Simulation summary

Formula & Case & Theory & Mean Bader charge before the modification (surface O bonded to 1 H of the added atoms) [e] & Mean Bader charge after the modification (surface O bonded to 1 H of the added atoms) [e] & Mean length of the intact back bonds to Hf before the modification (surface O bonded to 1 H of the added atoms) [Å] & Mean length of the intact back bonds to Hf after the modification (surface O bonded to 1 H of the added atoms) [Å] \\
\hline
rearranged m-HfO$_{2}$(001) slab with HBr adsorbed on the bare surface at an areal density of 0.9 nm⁻² & cell area 1.05 nm² & r²SCAN+rVV10 & -1.29 & -1.30 & 1.980 & 2.169 \\